DFT results

1. an intermediate of the gas-phase silylation Ir(CH2CHCH2)(CO)3 + Si2H6 → Ir(SiH3)(CO)3 + SiH3CH2CHCH2, singlet, whose only reacting bonds are the old Ir-C and the new Ir-Si: PW6B95-D3(BJ)//ωB97X-D3(BJ) (remark: not checked against measurements) H_rel (298 K, separated reactants as zero) -70.8 kJ/mol